Simulation summary

compound & functional & remark & reaction energy (each species adsorbed separately) [eV] \\
\hline
bond-breaking step that turns adsorbed C$_{2}$H$_{2}$ into adsorbed CHC plus hydrogen adatom on Co/Si-terminated CoSi$_{2}$(110) & rev-vdW-DF2 & not checked against measurements & 1.01 \\